Computed values

Task: estimate the PBEsol on HSE06 geometries result for the model's 6 Al atoms bonded to three O and one N in the amorphous Al2O3 in a stack of amorphous Si3N4 capped with amorphous Al2O3 (remark: atoms' shifts narrowly missed their lab check; one small model of the interface; the frozen core made Al's shifts 12% off in test molecules).
Answer: site-averaged Al 2p XPS binding energy shift from the mean peak position inside the amorphous Al2O3 (initial-state approximation) 0.03 eV, minimum initial-state ΔBE(Al 2p) vs. mean line in the a-Al2O3 interior -0.44 eV and upper end of the range of initial-state Al 2p binding-energy shifts from the average line inside the a-Al2O3 0.71 eV